Relaxed structures from a DFT study of these cases:
- H2 adsorbed on amorphous Ta2O5 with 4.7 OH per nm², carrying the product of O-H* + RuCp2 → O-Ru(C5H5)* + CpH
- the reaction Ru(C5H5)* + H2 → RuH* + CpH on amorphous Ta2O5 with 4.7 OH per nm², carrying the product of O-H* + RuCp2 → O-Ru(C5H5)* + CpH
- the reaction Ru(C5H5)* + H2 → RuH(C5H5)* + H* (with that H on an atom that held the fragment) on amorphous Ta2O5 with 4.7 OH per nm², carrying the product of O-H* + RuCp2 → O-Ru(C5H5)* + CpH

They can include metastable forms and reference structures, such as a clean host or a free molecule. Learned potentials proposed many of the starting structures, and made any amorphous part.

A slab (C5H16O66RuTa24), relaxed in r2SCAN+rVV10 with the first 49 atoms held:
112
Lattice="11.1278 0 0 -0.443 11.4116 0 0 0 30" pbc="T T F"
H 3.724 9.519 6
H 2.882 7.387 6.176
O 2.842 9.295 6.318
O 2.924 6.495 6.567
H 0.595 9.244 6.573
H 1.854 0.684 7.546
O 0.745 9.534 7.479
H 6.773 5.905 7.679
O 9.882 7.999 7.74
O 7.698 6.181 7.752
O 4.599 10.292 7.785
O 2.536 0.328 8.125
O 4.84 5.154 8.054
Ta 2.679 9.712 8.248
Ta 3.183 6.081 8.387
O 7.596 0.341 8.471
O 9.711 10.951 8.577
H 5.228 4.592 8.747
O 1.61 5.16 8.701
O 10.525 2.332 8.774
O 10.202 5.142 8.752
Ta 9.133 6.652 8.841
O 3.209 7.957 8.753
Ta 5.841 0.005 9.033
O 1.934 2.64 8.963
Ta 10.502 9.309 9.037
O 4.866 1.625 9.154
Ta 9.224 1.087 9.33
Ta 0.372 3.85 9.551
O 7.918 2.576 9.663
O 1.227 9.526 9.707
Ta 3.028 1.444 9.814
O 8.508 8.423 9.819
O 3.427 10.754 9.916
O -0.254 7.551 10.128
O 3.652 5.792 10.381
O 8.093 5.994 10.474
O 5.946 4.169 10.618
O 5.814 10.594 10.649
Ta 7.89 4.029 10.814
O 9.86 3.814 10.904
O 9.649 0.663 11.041
O 5.704 8.032 10.97
O 10.435 9.963 11.014
O 1.763 1.004 11.234
O 3.557 2.826 11.165
O 1.224 3.877 11.188
Ta 7.494 7.897 11.373
O 2.809 8.551 11.393
Ta 0.809 8.432 11.544
Ta 4.328 4.611 11.552
Ta 4.379 9.513 11.611
Ta -0.205 11.409 12.218
O 1.212 6.763 12.404
O 7.681 9.411 12.45
O 3.766 11.203 12.504
O -0.035 2.038 12.553
O 8.017 3.518 12.588
Ta 1.959 2.713 12.719
O 10.192 8.1 12.714
O 0.977 9.979 12.737
O 2.921 4.597 12.948
O 5.38 5.489 12.903
Ta 10.052 3.599 12.964
O 9.961 5.443 12.994
O 7.69 6.83 13.011
O 4.827 9.002 13.346
O 3.573 2.285 13.683
O 9.671 11.191 13.681
O 1.631 0.876 13.766
O 0.795 3.928 13.84
Ta 1.751 5.84 14.01
O 7.093 0.039 14.103
Ta 3.489 0.369 14.081
Ta 9.656 7.017 14.08
Ta 8.113 10.303 14.099
O 3.077 7.145 14.206
Ta 6.491 5.951 14.338
O 9.415 3.182 14.74
O 0.152 6.671 14.919
O 8.637 8.546 14.925
O 2.87 10.051 14.99
Ta 3.988 8.535 15.141
O 8.342 5.702 15.178
O 6.317 4.294 15.31
O 5.661 7.243 15.275
O 4.841 0.76 15.441
O 2.339 5.277 15.816
Ta 8.053 3.761 15.884
Ta 6.568 0.326 16.051
O 5.364 9.705 16.137
O 7.856 10.611 16.071
O 7.42 2.01 16.229
H 1.902 4.56 16.283
H 6.039 9.151 16.567
H 2.984 6.867 16.744
O 3.328 7.781 16.763
Ru 8.553 8.893 16.972
H 10.017 6.493 17.511
O 8.706 4.142 17.603
H 7.283 6.53 17.803
O 6.288 0.216 17.948
C 9.417 7.247 18
H 8.669 4.901 18.19
C 7.992 7.269 18.151
H 5.25 11.013 18.381
C 9.91 8.489 18.519
H -0.188 8.812 18.475
C 7.627 8.5 18.817
H 6.622 8.799 19.075
C 8.815 9.247 19.054
H 8.873 10.229 19.496

A slab (C5H18O66RuTa24), relaxed in r2SCAN+rVV10 with the first 49 atoms held:
114
Lattice="11.1278 0 0 -0.443 11.4116 0 0 0 30" pbc="T T F"
H 3.724 9.519 6
H 2.882 7.387 6.176
O 2.842 9.295 6.318
O 2.924 6.495 6.567
H 0.595 9.244 6.573
H 1.854 0.684 7.546
O 0.745 9.534 7.479
H 6.773 5.905 7.679
O 9.882 7.999 7.74
O 7.698 6.181 7.752
O 4.599 10.292 7.785
O 2.536 0.328 8.125
O 4.84 5.154 8.054
Ta 2.679 9.712 8.248
Ta 3.183 6.081 8.387
O 7.596 0.341 8.471
O 9.711 10.951 8.577
H 5.228 4.592 8.747
O 1.61 5.16 8.701
O 10.525 2.332 8.774
O 10.202 5.142 8.752
Ta 9.133 6.652 8.841
O 3.209 7.957 8.753
Ta 5.841 0.005 9.033
O 1.934 2.64 8.963
Ta 10.502 9.309 9.037
O 4.866 1.625 9.154
Ta 9.224 1.087 9.33
Ta 0.372 3.85 9.551
O 7.918 2.576 9.663
O 1.227 9.526 9.707
Ta 3.028 1.444 9.814
O 8.508 8.423 9.819
O 3.427 10.754 9.916
O -0.254 7.551 10.128
O 3.652 5.792 10.381
O 8.093 5.994 10.474
O 5.946 4.169 10.618
O 5.814 10.594 10.649
Ta 7.89 4.029 10.814
O 9.86 3.814 10.904
O 9.649 0.663 11.041
O 5.704 8.032 10.97
O 10.435 9.963 11.014
O 1.763 1.004 11.234
O 3.557 2.826 11.165
O 1.224 3.877 11.188
Ta 7.494 7.897 11.373
O 2.809 8.551 11.393
Ta 0.811 8.428 11.543
Ta 4.332 4.616 11.552
Ta 4.384 9.51 11.612
Ta -0.21 11.405 12.22
O 1.215 6.749 12.385
O 7.683 9.406 12.456
O 3.781 11.204 12.503
O -0.034 2.031 12.557
O 8.016 3.508 12.584
Ta 1.961 2.707 12.712
O 10.218 8.103 12.744
O 0.98 9.976 12.74
O 2.922 4.589 12.944
O 5.366 5.534 12.886
Ta 10.053 3.597 12.962
O 9.949 5.44 12.989
O 7.696 6.811 12.993
O 4.837 8.999 13.348
O 3.578 2.286 13.677
O 9.684 11.164 13.689
O 1.636 0.872 13.78
O 0.796 3.921 13.839
Ta 1.747 5.831 13.994
O 7.11 0.037 14.113
Ta 3.504 0.375 14.079
Ta 9.64 7.008 14.088
Ta 8.123 10.273 14.133
O 3.048 7.168 14.192
Ta 6.484 5.967 14.329
O 9.41 3.176 14.734
O 0.151 6.624 14.905
O 8.531 8.475 14.894
O 2.884 10.048 14.974
Ta 3.992 8.523 15.135
O 6.282 4.278 15.226
O 8.322 5.691 15.176
O 5.649 7.247 15.287
H 0.685 9.233 15.29
O 4.83 0.752 15.455
Ta 8.001 3.731 15.84
O 2.375 5.278 15.798
H 0.151 0.173 16.048
Ta 6.557 0.271 16.053
O 7.83 10.6 16.081
O 7.4 2.002 16.23
H 2.006 4.509 16.239
O 5.332 9.716 16.189
C 0.285 9.448 16.269
H 3.004 6.834 16.714
O 3.306 7.764 16.743
H 5.958 9.166 16.678
C -0.241 10.703 16.672
Ru 9.288 9.235 16.764
H 0.465 7.496 17.329
C 0.135 8.521 17.343
H 8.511 7.83 17.364
O 8.551 4.214 17.592
H 7.954 8.478 17.599
H 8.85 5.104 17.799
O 6.385 0.232 17.967
C 10.395 10.567 18.019
C 10.637 9.223 18.426
H 6.824 0.807 18.595
H 9.935 11.34 18.615
H 10.376 8.803 19.386

A slab (C5H16O66RuTa24), relaxed in r2SCAN+rVV10 with the first 49 atoms held:
112
Lattice="11.1278 0 0 -0.443 11.4116 0 0 0 30" pbc="T T F"
H 3.724 9.519 6
H 2.882 7.387 6.176
O 2.842 9.295 6.318
O 2.924 6.495 6.567
H 0.595 9.244 6.573
H 1.854 0.684 7.546
O 0.745 9.534 7.479
H 6.773 5.905 7.679
O 9.882 7.999 7.74
O 7.698 6.181 7.752
O 4.599 10.292 7.785
O 2.536 0.328 8.125
O 4.84 5.154 8.054
Ta 2.679 9.712 8.248
Ta 3.183 6.081 8.387
O 7.596 0.341 8.471
O 9.711 10.951 8.577
H 5.228 4.592 8.747
O 1.61 5.16 8.701
O 10.525 2.332 8.774
O 10.202 5.142 8.752
Ta 9.133 6.652 8.841
O 3.209 7.957 8.753
Ta 5.841 0.005 9.033
O 1.934 2.64 8.963
Ta 10.502 9.309 9.037
O 4.866 1.625 9.154
Ta 9.224 1.087 9.33
Ta 0.372 3.85 9.551
O 7.918 2.576 9.663
O 1.227 9.526 9.707
Ta 3.028 1.444 9.814
O 8.508 8.423 9.819
O 3.427 10.754 9.916
O -0.254 7.551 10.128
O 3.652 5.792 10.381
O 8.093 5.994 10.474
O 5.946 4.169 10.618
O 5.814 10.594 10.649
Ta 7.89 4.029 10.814
O 9.86 3.814 10.904
O 9.649 0.663 11.041
O 5.704 8.032 10.97
O 10.435 9.963 11.014
O 1.763 1.004 11.234
O 3.557 2.826 11.165
O 1.224 3.877 11.188
Ta 7.494 7.897 11.373
O 2.809 8.551 11.393
Ta 0.809 8.431 11.544
Ta 4.329 4.611 11.552
Ta 4.379 9.513 11.611
Ta -0.203 11.409 12.218
O 1.212 6.761 12.401
O 7.68 9.415 12.446
O 3.77 11.205 12.505
O -0.034 2.038 12.555
O 8.017 3.515 12.586
Ta 1.959 2.714 12.72
O 10.192 8.099 12.714
O 0.977 9.978 12.737
O 2.92 4.599 12.947
O 5.379 5.494 12.901
Ta 10.052 3.598 12.964
O 9.958 5.444 12.995
O 7.688 6.83 13.011
O 4.826 9.002 13.346
O 3.576 2.29 13.685
O 9.673 11.191 13.68
O 1.637 0.877 13.765
O 0.795 3.929 13.84
Ta 1.751 5.841 14.009
O 7.094 0.048 14.105
Ta 3.497 0.375 14.083
Ta 9.654 7.017 14.081
Ta 8.11 10.308 14.094
O 3.072 7.151 14.205
Ta 6.489 5.951 14.339
O 9.413 3.187 14.741
O 0.151 6.669 14.918
O 8.624 8.546 14.912
O 2.874 10.057 14.993
Ta 3.986 8.537 15.14
O 8.338 5.704 15.183
O 6.313 4.289 15.298
O 5.654 7.239 15.279
O 4.849 0.762 15.445
O 2.345 5.276 15.813
Ta 8.047 3.761 15.885
Ta 6.575 0.324 16.057
O 5.373 9.701 16.13
O 7.862 10.611 16.069
O 7.426 2.01 16.244
H 1.929 4.543 16.273
H 6.051 9.143 16.547
H 2.983 6.871 16.746
O 3.319 7.788 16.762
Ru 8.638 8.915 16.953
H 10.094 6.498 17.428
O 8.67 4.16 17.612
H 7.384 6.594 17.914
C 9.541 7.269 17.947
O 6.289 0.204 17.951
H 8.778 4.97 18.115
C 8.129 7.326 18.197
H -0.001 8.805 18.286
C 10.095 8.507 18.408
H 5.257 10.996 18.385
C 7.839 8.574 18.868
C 9.055 9.298 19.004
H 6.862 8.903 19.188
H 9.166 10.285 19.424

A slab (C5H16O66RuTa24), relaxed in r2SCAN+rVV10 with the first 49 atoms held:
112
Lattice="11.1278 0 0 -0.443 11.4116 0 0 0 30" pbc="T T F"
H 3.724 9.519 6
H 2.882 7.387 6.176
O 2.842 9.295 6.318
O 2.924 6.495 6.567
H 0.595 9.244 6.573
H 1.854 0.684 7.546
O 0.745 9.534 7.479
H 6.773 5.905 7.679
O 9.882 7.999 7.74
O 7.698 6.181 7.752
O 4.599 10.292 7.785
O 2.536 0.328 8.125
O 4.84 5.154 8.054
Ta 2.679 9.712 8.248
Ta 3.183 6.081 8.387
O 7.596 0.341 8.471
O 9.711 10.951 8.577
H 5.228 4.592 8.747
O 1.61 5.16 8.701
O 10.525 2.332 8.774
O 10.202 5.142 8.752
Ta 9.133 6.652 8.841
O 3.209 7.957 8.753
Ta 5.841 0.005 9.033
O 1.934 2.64 8.963
Ta 10.502 9.309 9.037
O 4.866 1.625 9.154
Ta 9.224 1.087 9.33
Ta 0.372 3.85 9.551
O 7.918 2.576 9.663
O 1.227 9.526 9.707
Ta 3.028 1.444 9.814
O 8.508 8.423 9.819
O 3.427 10.754 9.916
O -0.254 7.551 10.128
O 3.652 5.792 10.381
O 8.093 5.994 10.474
O 5.946 4.169 10.618
O 5.814 10.594 10.649
Ta 7.89 4.029 10.814
O 9.86 3.814 10.904
O 9.649 0.663 11.041
O 5.704 8.032 10.97
O 10.435 9.963 11.014
O 1.763 1.004 11.234
O 3.557 2.826 11.165
O 1.224 3.877 11.188
Ta 7.494 7.897 11.373
O 2.809 8.551 11.393
Ta 0.81 8.429 11.547
Ta 4.331 4.614 11.551
Ta 4.379 9.515 11.607
Ta -0.2 11.406 12.22
O 1.211 6.751 12.386
O 7.684 9.429 12.425
O 3.78 11.212 12.509
O -0.032 2.037 12.567
O 8.02 3.513 12.584
Ta 1.963 2.711 12.719
O 0.983 9.979 12.735
O 10.21 8.112 12.754
O 2.926 4.594 12.942
O 5.377 5.517 12.888
Ta 10.056 3.609 12.965
O 9.943 5.453 13.016
O 7.692 6.836 13.007
O 4.834 9.009 13.341
O 3.588 2.3 13.693
O 9.68 11.179 13.682
O 1.658 0.879 13.769
O 0.8 3.931 13.837
Ta 1.757 5.842 13.999
O 7.11 0.078 14.112
Ta 3.526 0.393 14.09
Ta 9.652 7.029 14.113
Ta 8.1 10.312 14.077
O 3.061 7.176 14.184
Ta 6.487 5.962 14.329
O 9.408 3.199 14.742
O 0.172 6.643 14.91
O 8.524 8.52 14.893
O 2.875 10.071 15.005
Ta 3.984 8.544 15.129
O 6.31 4.269 15.241
O 8.324 5.719 15.189
O 5.633 7.229 15.281
O 4.883 0.763 15.457
O 2.389 5.278 15.793
Ta 8.028 3.764 15.874
Ta 6.61 0.316 16.075
O 5.403 9.694 16.097
O 7.883 10.597 16.066
H 2.022 4.513 16.241
O 7.445 2.017 16.302
H 0.906 8.877 16.442
H 6.098 9.114 16.434
H 2.992 6.874 16.741
O 3.299 7.802 16.745
Ru 9.211 9.143 16.733
C 0.125 8.893 17.186
H 10.725 6.736 17.389
O 8.607 4.299 17.596
H -0.081 11.083 17.647
C 10.548 7.758 17.686
H 8.715 5.222 17.841
C 10.734 10.068 17.841
O 6.321 0.159 17.96
H 5.379 10.895 18.421
C 9.565 8.241 18.611
C 9.702 9.663 18.735
H 8.831 7.643 19.132
H 9.085 10.312 19.338

A slab (C5H18O66RuTa24), relaxed in r2SCAN+rVV10 with the first 49 atoms held:
114
Lattice="11.1278 0 0 -0.443 11.4116 0 0 0 30" pbc="T T F"
H 3.724 9.519 6
H 2.882 7.387 6.176
O 2.842 9.295 6.318
O 2.924 6.495 6.567
H 0.595 9.244 6.573
H 1.854 0.684 7.546
O 0.745 9.534 7.479
H 6.773 5.905 7.679
O 9.882 7.999 7.74
O 7.698 6.181 7.752
O 4.599 10.292 7.785
O 2.536 0.328 8.125
O 4.84 5.154 8.054
Ta 2.679 9.712 8.248
Ta 3.183 6.081 8.387
O 7.596 0.341 8.471
O 9.711 10.951 8.577
H 5.228 4.592 8.747
O 1.61 5.16 8.701
O 10.525 2.332 8.774
O 10.202 5.142 8.752
Ta 9.133 6.652 8.841
O 3.209 7.957 8.753
Ta 5.841 0.005 9.033
O 1.934 2.64 8.963
Ta 10.502 9.309 9.037
O 4.866 1.625 9.154
Ta 9.224 1.087 9.33
Ta 0.372 3.85 9.551
O 7.918 2.576 9.663
O 1.227 9.526 9.707
Ta 3.028 1.444 9.814
O 8.508 8.423 9.819
O 3.427 10.754 9.916
O -0.254 7.551 10.128
O 3.652 5.792 10.381
O 8.093 5.994 10.474
O 5.946 4.169 10.618
O 5.814 10.594 10.649
Ta 7.89 4.029 10.814
O 9.86 3.814 10.904
O 9.649 0.663 11.041
O 5.704 8.032 10.97
O 10.435 9.963 11.014
O 1.763 1.004 11.234
O 3.557 2.826 11.165
O 1.224 3.877 11.188
Ta 7.494 7.897 11.373
O 2.809 8.551 11.393
Ta 4.328 4.61 11.546
Ta 0.807 8.422 11.555
Ta 4.375 9.515 11.613
Ta -0.196 11.409 12.208
O 1.217 6.76 12.4
O 7.713 9.464 12.396
O 3.763 11.204 12.523
O -0.036 2.037 12.567
O 8.017 3.529 12.589
Ta 1.954 2.731 12.724
O 0.997 9.991 12.726
O 10.206 8.122 12.775
O 5.384 5.514 12.865
Ta 10.064 3.62 12.973
O 2.928 4.613 12.952
O 9.943 5.466 13.006
O 7.689 6.857 13.002
O 4.851 9.004 13.337
O 3.578 2.297 13.685
O 9.7 11.135 13.693
O 1.635 0.877 13.779
O 0.798 3.945 13.834
Ta 1.801 5.882 14.031
Ta 3.479 0.387 14.091
Ta 9.653 7.017 14.132
Ta 8.164 10.201 14.074
O 3.055 7.237 14.245
O 6.712 11.363 14.235
Ta 6.499 5.927 14.311
O 9.425 3.178 14.741
O 0.175 6.653 14.914
O 8.522 8.514 14.921
O 2.973 10.097 15.043
O 8.329 5.678 15.149
O 6.304 4.23 15.213
Ta 4.097 8.567 15.181
O 5.628 7.171 15.258
O 4.823 0.831 15.499
O 2.388 5.265 15.806
Ta 8.015 3.734 15.857
O 5.616 9.673 16.038
Ta 6.502 0.314 16.082
O 8.117 10.75 16.211
O 7.455 1.977 16.274
H 2.018 4.507 16.264
H 8.764 11.408 16.489
H 6.321 9.105 16.564
H 0.678 8.728 16.727
O 3.404 7.857 16.795
H 3.066 6.947 16.855
Ru 8.832 8.819 17.1
H 10.511 6.439 17.325
H 7.201 8.414 17.26
C -0.124 8.623 17.442
O 8.54 4.319 17.573
H 8.556 5.26 17.788
C 10.298 7.405 17.759
O 6.376 0.076 17.959
H -0.388 10.685 18.233
C 10.45 9.643 18.253
H 6.088 10.695 18.479
C 9.361 7.683 18.803
C 9.437 9.082 19.111
H 8.71 6.972 19.292
H 8.887 9.601 19.879

A slab (C5H18O66RuTa24), relaxed in r2SCAN+rVV10 with the first 49 atoms held:
114
Lattice="11.1278 0 0 -0.443 11.4116 0 0 0 30" pbc="T T F"
H 3.724 9.519 6
H 2.882 7.387 6.176
O 2.842 9.295 6.318
O 2.924 6.495 6.567
H 0.595 9.244 6.573
H 1.854 0.684 7.546
O 0.745 9.534 7.479
H 6.773 5.905 7.679
O 9.882 7.999 7.74
O 7.698 6.181 7.752
O 4.599 10.292 7.785
O 2.536 0.328 8.125
O 4.84 5.154 8.054
Ta 2.679 9.712 8.248
Ta 3.183 6.081 8.387
O 7.596 0.341 8.471
O 9.711 10.951 8.577
H 5.228 4.592 8.747
O 1.61 5.16 8.701
O 10.525 2.332 8.774
O 10.202 5.142 8.752
Ta 9.133 6.652 8.841
O 3.209 7.957 8.753
Ta 5.841 0.005 9.033
O 1.934 2.64 8.963
Ta 10.502 9.309 9.037
O 4.866 1.625 9.154
Ta 9.224 1.087 9.33
Ta 0.372 3.85 9.551
O 7.918 2.576 9.663
O 1.227 9.526 9.707
Ta 3.028 1.444 9.814
O 8.508 8.423 9.819
O 3.427 10.754 9.916
O -0.254 7.551 10.128
O 3.652 5.792 10.381
O 8.093 5.994 10.474
O 5.946 4.169 10.618
O 5.814 10.594 10.649
Ta 7.89 4.029 10.814
O 9.86 3.814 10.904
O 9.649 0.663 11.041
O 5.704 8.032 10.97
O 10.435 9.963 11.014
O 1.763 1.004 11.234
O 3.557 2.826 11.165
O 1.224 3.877 11.188
Ta 7.494 7.897 11.373
O 2.809 8.551 11.393
Ta 0.813 8.429 11.543
Ta 4.33 4.614 11.55
Ta 4.384 9.51 11.61
Ta -0.209 11.405 12.22
O 1.213 6.752 12.386
O 7.692 9.406 12.448
O 3.784 11.205 12.503
O -0.035 2.032 12.562
O 8.018 3.507 12.586
Ta 1.96 2.711 12.713
O 10.216 8.107 12.748
O 0.978 9.976 12.744
O 2.922 4.594 12.943
O 5.364 5.528 12.888
Ta 10.052 3.6 12.968
O 9.943 5.443 12.994
O 7.692 6.811 12.996
O 4.83 8.989 13.341
O 3.584 2.296 13.674
O 9.676 11.171 13.681
O 1.646 0.876 13.78
O 0.796 3.926 13.837
Ta 1.753 5.838 13.997
Ta 3.52 0.389 14.079
Ta 9.64 7.014 14.09
Ta 8.122 10.268 14.133
O 6.629 11.395 14.104
O 3.052 7.172 14.199
Ta 6.479 5.962 14.328
O 9.423 3.186 14.749
O 0.152 6.628 14.9
O 8.509 8.475 14.892
O 2.901 10.067 14.991
Ta 3.998 8.535 15.138
O 6.287 4.278 15.239
O 8.324 5.693 15.18
O 5.642 7.235 15.289
H 0.699 9.219 15.274
O 4.851 0.774 15.447
O 2.365 5.286 15.806
Ta 8.02 3.773 15.853
H 0.178 0.164 16.033
Ta 6.586 0.313 16.044
O 5.389 9.695 16.137
O 7.854 10.639 16.082
O 7.414 2.026 16.226
H 1.952 4.547 16.26
C 0.297 9.435 16.252
H 6.097 9.127 16.47
H 2.995 6.861 16.723
Ru 9.303 9.237 16.747
C -0.219 10.694 16.656
O 3.305 7.788 16.75
H 0.449 7.477 17.31
H 8.587 7.801 17.343
C 0.138 8.508 17.325
H 7.97 8.408 17.529
O 8.523 4.24 17.622
O 6.315 0.225 17.946
C 10.414 10.559 18.004
H 8.373 3.668 18.379
C 10.647 9.214 18.411
H 5.415 10.939 18.42
H 9.947 11.33 18.596
H 10.376 8.793 19.367

A slab (C5H18O66RuTa24), relaxed in r2SCAN+rVV10 with the first 49 atoms held:
114
Lattice="11.1278 0 0 -0.443 11.4116 0 0 0 30" pbc="T T F"
H 3.724 9.519 6
H 2.882 7.387 6.176
O 2.842 9.295 6.318
O 2.924 6.495 6.567
H 0.595 9.244 6.573
H 1.854 0.684 7.546
O 0.745 9.534 7.479
H 6.773 5.905 7.679
O 9.882 7.999 7.74
O 7.698 6.181 7.752
O 4.599 10.292 7.785
O 2.536 0.328 8.125
O 4.84 5.154 8.054
Ta 2.679 9.712 8.248
Ta 3.183 6.081 8.387
O 7.596 0.341 8.471
O 9.711 10.951 8.577
H 5.228 4.592 8.747
O 1.61 5.16 8.701
O 10.525 2.332 8.774
O 10.202 5.142 8.752
Ta 9.133 6.652 8.841
O 3.209 7.957 8.753
Ta 5.841 0.005 9.033
O 1.934 2.64 8.963
Ta 10.502 9.309 9.037
O 4.866 1.625 9.154
Ta 9.224 1.087 9.33
Ta 0.372 3.85 9.551
O 7.918 2.576 9.663
O 1.227 9.526 9.707
Ta 3.028 1.444 9.814
O 8.508 8.423 9.819
O 3.427 10.754 9.916
O -0.254 7.551 10.128
O 3.652 5.792 10.381
O 8.093 5.994 10.474
O 5.946 4.169 10.618
O 5.814 10.594 10.649
Ta 7.89 4.029 10.814
O 9.86 3.814 10.904
O 9.649 0.663 11.041
O 5.704 8.032 10.97
O 10.435 9.963 11.014
O 1.763 1.004 11.234
O 3.557 2.826 11.165
O 1.224 3.877 11.188
Ta 7.494 7.897 11.373
O 2.809 8.551 11.393
Ta 0.821 8.419 11.549
Ta 4.329 4.614 11.55
Ta 4.381 9.518 11.608
Ta -0.195 11.403 12.211
O 1.219 6.726 12.365
O 7.71 9.417 12.42
O 3.783 11.226 12.506
O -0.035 2.034 12.562
O 8.014 3.515 12.585
Ta 1.956 2.715 12.717
O 0.994 9.98 12.728
O 10.258 8.12 12.81
O 2.924 4.605 12.946
O 5.373 5.528 12.885
Ta 10.057 3.606 12.962
O 9.931 5.458 13.023
O 7.704 6.826 13.005
O 4.827 9.02 13.345
O 3.577 2.326 13.722
O 9.684 11.181 13.664
O 1.665 0.883 13.761
O 0.783 3.936 13.807
Ta 1.743 5.846 14.01
Ta 3.537 0.411 14.089
Ta 9.655 7.019 14.129
Ta 8.134 10.277 14.104
O 6.654 11.406 14.092
O 2.967 7.288 14.171
Ta 6.48 5.973 14.325
O 9.407 3.185 14.736
O 0.18 6.574 14.95
O 8.455 8.462 14.87
O 2.875 10.117 15.04
Ta 3.955 8.569 15.127
O 6.279 4.28 15.233
O 8.318 5.7 15.201
O 5.578 7.21 15.272
O 4.91 0.77 15.444
H 10.755 9.57 15.62
O 2.509 5.188 15.704
Ta 8.014 3.766 15.845
H 3.166 4.488 15.764
Ta 6.637 0.293 16.044
H 10.535 10.328 16.002
O 5.444 9.681 16.09
O 7.959 10.674 16.055
O 7.426 2.021 16.259
H 6.145 9.08 16.376
Ru 9.401 9.184 16.638
H 3.043 6.88 16.746
O 3.298 7.82 16.768
H 9.902 6.385 17.244
O 8.522 4.261 17.608
C 9.768 7.354 17.697
H 0.724 8.164 17.728
O 6.36 0.149 17.95
C -0.32 8.287 17.982
H 7.555 7.429 18.12
C 8.521 7.91 18.16
H 8.547 3.633 18.335
H 5.365 10.884 18.348
C 10.218 9.427 18.632
C 8.82 9.186 18.728
H -0.39 10.308 18.973
H 8.091 9.903 19.083

A slab (C5H16O66RuTa24), relaxed in r2SCAN+rVV10 with the first 49 atoms held:
112
Lattice="11.1278 0 0 -0.443 11.4116 0 0 0 30" pbc="T T F"
H 3.724 9.519 6
H 2.882 7.387 6.176
O 2.842 9.295 6.318
O 2.924 6.495 6.567
H 0.595 9.244 6.573
H 1.854 0.684 7.546
O 0.745 9.534 7.479
H 6.773 5.905 7.679
O 9.882 7.999 7.74
O 7.698 6.181 7.752
O 4.599 10.292 7.785
O 2.536 0.328 8.125
O 4.84 5.154 8.054
Ta 2.679 9.712 8.248
Ta 3.183 6.081 8.387
O 7.596 0.341 8.471
O 9.711 10.951 8.577
H 5.228 4.592 8.747
O 1.61 5.16 8.701
O 10.525 2.332 8.774
O 10.202 5.142 8.752
Ta 9.133 6.652 8.841
O 3.209 7.957 8.753
Ta 5.841 0.005 9.033
O 1.934 2.64 8.963
Ta 10.502 9.309 9.037
O 4.866 1.625 9.154
Ta 9.224 1.087 9.33
Ta 0.372 3.85 9.551
O 7.918 2.576 9.663
O 1.227 9.526 9.707
Ta 3.028 1.444 9.814
O 8.508 8.423 9.819
O 3.427 10.754 9.916
O -0.254 7.551 10.128
O 3.652 5.792 10.381
O 8.093 5.994 10.474
O 5.946 4.169 10.618
O 5.814 10.594 10.649
Ta 7.89 4.029 10.814
O 9.86 3.814 10.904
O 9.649 0.663 11.041
O 5.704 8.032 10.97
O 10.435 9.963 11.014
O 1.763 1.004 11.234
O 3.557 2.826 11.165
O 1.224 3.877 11.188
Ta 7.494 7.897 11.373
O 2.809 8.551 11.393
Ta 0.809 8.429 11.546
Ta 4.331 4.614 11.551
Ta 4.379 9.515 11.607
Ta -0.2 11.406 12.22
O 1.21 6.752 12.387
O 7.683 9.429 12.425
O 3.78 11.211 12.509
O -0.032 2.036 12.567
O 8.019 3.512 12.584
Ta 1.964 2.711 12.718
O 0.983 9.979 12.735
O 10.208 8.111 12.752
O 2.926 4.594 12.944
O 5.376 5.517 12.888
Ta 10.056 3.609 12.965
O 9.943 5.453 13.015
O 7.69 6.836 13.006
O 4.834 9.009 13.341
O 3.589 2.299 13.691
O 9.681 11.179 13.682
O 1.659 0.879 13.769
O 0.8 3.932 13.837
Ta 1.758 5.842 13.999
O 7.111 0.077 14.112
Ta 3.527 0.392 14.09
Ta 9.651 7.028 14.111
Ta 8.101 10.312 14.077
O 3.066 7.172 14.183
Ta 6.487 5.961 14.33
O 9.408 3.199 14.741
O 0.17 6.646 14.909
O 8.524 8.52 14.892
O 2.875 10.07 15.004
Ta 3.984 8.544 15.129
O 6.31 4.268 15.241
O 8.324 5.718 15.188
O 5.634 7.229 15.282
O 4.884 0.76 15.456
O 2.378 5.286 15.8
Ta 8.027 3.763 15.873
Ta 6.611 0.315 16.076
O 5.404 9.693 16.098
O 7.885 10.597 16.066
O 7.445 2.016 16.303
H 1.982 4.543 16.261
H 6.097 9.112 16.436
H 0.894 8.851 16.509
H 2.985 6.876 16.738
O 3.295 7.803 16.744
Ru 9.194 9.128 16.742
C 0.096 8.859 17.236
H 10.679 6.703 17.386
O 8.606 4.299 17.596
C 10.501 7.72 17.699
H -0.107 11.043 17.732
H 8.705 5.222 17.842
C 10.697 10.027 17.9
O 6.323 0.157 17.96
H 5.379 10.893 18.42
C 9.5 8.193 18.61
C 9.643 9.612 18.763
H 8.751 7.59 19.105
H 9.017 10.253 19.363
